Calculated properties

According to a test of r²SCAN+U's magnetic order (no splitting calculated), BaCeCl₅ (space group No. 15) (remark: not an altermagnet) has a HSE06-calculated average altermagnetic (AM) splitting of opposite-spin bands of 0.000 eV.